DFT results

[HSE] Cu2NbZr3 [#123], neutral Nb vacancy defect, 24-site supercell, all Δμ = 0 relative to the elemental phases (remark: doubtful: it includes the strain energy of another functional's geometry): formation energy E_f = 1.49 eV
[vdW-DF-C09] LaAuIn5 [P4/mmm], neutral La-on-Au antisite, 28-atom cell, from the pure elements (remark: doubtful: it includes the strain energy of another functional's geometry): formation energy E_f = 2.25 eV
[GGA-PBEsol] FeLaCa2O6 [#148], neutral H interstitial, 40-site supercell, all Δμ = 0 relative to the elemental phases (remark: not the ground state): formation energy E_f = -0.84 eV
[HSE] MgLa2Ge2 [P4/mbm], neutral Mg vacancy, 30-atom cell, from the pure elements (remark: doubtful: it includes the strain energy of another functional's geometry): formation energy E_f = 1.82 eV
[r2SCAN+D3(BJ)-ATM] Zn2CdMgO4 [#25], neutral Zn vacancy defect, 32-site supercell, all Δμ = 0 relative to the elemental phases: formation energy E_f = 6.48 eV
[r2SCAN+rVV10] In5CoSc [#123], neutral In vacancy defect (11-fold site), 28-site supercell, all Δμ = 0 relative to the elemental phases: formation energy E_f = 1.08 eV
[GGA-PBEsol] InLa4Ge [#11], neutral La vacancy defect (next to 2 Ge and 1 In), 24-site supercell, all Δμ = 0 relative to the elemental phases: formation energy E_f = 0.81 eV
[PET-MAD-S 1.6 (machine-learned potential)] rock-salt lead polonide, neutral Pb on the Po site, Po-rich case, periodic cell with 32 atoms: formation energy E_f = 1.82 eV
[GGA-PBEsol] MgNi2O4 [C2/m], neutral Ni vacancy (site 2 of 3), 28-atom cell, from the pure elements (remark: doubtful): formation energy E_f = 2.57 eV
[SevenNet-l3i5 (machine-learned potential)] Zn3Cd5Se8 [#156], neutral native Zn interstitial, 48-site supercell, all Δμ = 0 relative to the elemental phases: formation energy E_f = 1.28 eV
[r²SCAN] TaNb4VC3 [P3m1], neutral Ta interstitial, 36-atom cell, from the pure elements (remark: doubtful: a label or description may not fit the structure that was computed): formation energy E_f = 7.63 eV
[PET-MAD-S 1.6 (machine-learned potential)] PdZr2Si2 [#71], neutral Pd vacancy defect, 35-site supercell, all Δμ = 0 relative to the elemental phases: formation energy E_f = 2.47 eV
[TM] LaB2C [#166], neutral C on the B site, 48-site supercell, all Δμ = 0 relative to the elemental phases (remark: doubtful: it includes the strain energy of another functional's geometry): formation energy E_f = 0.69 eV
[r²SCAN] Ga5As2Sb3 [#8], neutral As on the Sb site (site 1 of 3), 30-site supercell, all Δμ = 0 relative to the elemental phases: formation energy E_f = -0.47 eV
[SOGGA] RuCo3CuAl3 [P4mm], neutral Al vacancy (next to 9 Al, 1 Co and 4 Ru), 32-atom cell, from the pure elements (remark: doubtful: it includes the strain energy of another functional's geometry): formation energy E_f = 3.02 eV
[PET-MAD-S 1.6 (machine-learned potential)] K2NbCl6 [P-3m1], neutral H interstitial, 27-atom cell, from the pure elements (remark: doubtful: it includes the strain energy of another functional's geometry): formation energy E_f = 0.62 eV